optB88-vdW//r2SCAN+rVV10 run on OH-terminated amorphous Al2O3 (7.2 OH nm⁻²), reaction AlMe2(OiPr) → AlC5H13O(H)* (in which the surface's O-H bond parts, with what it took from the surface in brackets; AlMe2(OiPr) = isopropoxodimethylaluminium), 1.11 nm² periodic slab model (remark: not checked against measurements; one patch of a glass that a learned potential made; the slab has a lower form) finished: energy of the adsorbed products relative to the separated reactants = -2.51 eV
RPBE//rev-vdW-DF2 run on decomposition of surface-bound BH3 to surface-bound BH2 and H on Ir(111) with 7.8 coadsorbed F atoms per nm², periodic surface cell of 1.03 square nanometres (remark: not checked against measurements) finished: ΔEr (each adsorbed species calculated separately) = 0.20 eV